[r²SCAN+rVV10] ZrPdGe2Si2 [C2], cell parameters taken from ZrNiGe2Si2: density of states within about 0.2 eV of the Fermi energy = 0.450 states/eV per atom
[PBE+U] Li4FeF7 [F-43m]: formation energy per atom = -3.04 eV/atom
[revTPSS] CdSnAs2 [R-3m]: average volume per atom = 22.5 Å^3/atom
[PET-OMat-S (machine-learned potential)] NbReS4 [P-6m2] (remark: doubtful: it includes the strain energy of another functional's geometry): formation energy per atom = -0.63 eV/atom
[DFT (PBE)] Li2MnNbO4 [Imma]: longest O–neighbour distance in the first coordination sphere = 2.270 angstrom
[DFT (PBEsol)] Fe3Pt4Ni5 [Pmmm]: net magnetization = 1.13 μ_B/atom
[DFT (PBEsol)] Ba2ZrTiO6 [P4mm], (110) biaxial strain, ε_∥ = -3%, ε_⊥ = 0: lowest optical-branch frequency at the BZ center (negative for an imaginary mode) = 101.7 cm⁻¹
[DFT (PBEsol)] IrPtSi2 [P21/m], (100) biaxial strain, ε = +0.75%: longest Ir–neighbour distance in the first coordination sphere = 3.021 angstrom, strain perpendicular to the (100) plane = -0.434 %